PBEsol predicts that the band of the symmetric N-H stretch of weakly hydrogen-bonded NH2 bonded to Si (the lower in wavenumber of 2 such; 4 modes per cell) on α-cristobalite SiO2(101) with 4.9 NH2 per nm² (1.6 nm² cell) (remark: not checked against measurements; one of several forms of this termination; rough, from few k-points) has a per-cell infrared absorption intensity summed over x and y in the surface plane of 1800 km/mol.
rev-vdW-DF2 gives the band of the Ge-Si stretch of SiH3 bonded to Ge (mixed with the motion of the slab's own bonds; one mode per cell) at the reacting site after the step SiH3Cl(g) → SiH3* + Cl* (at neighbouring atoms of two dimers in one row (bare Ge and bare Ge)) on (2×1) Si(001) with H termination everywhere else (simulation cell of 2.4 nm²) (remark: not checked against measurements; the product may have lower forms) an infrared intensity per cell for polarization perpendicular to the surface of 0.0 km/mol.